Within PBEsol, lead at the molybdenum position in WMoSi4 [Fddd] (on 1 of 4 sublattice sites) is found to have a lattice constant a of 6.550 Å, a lattice constant b of 6.530 Å, a lattice constant c of 15.83 Å, a mean distance from the doped site to its 10 nearest neighbours of 2.812 Å and a change in volume per atom of 5.782 %.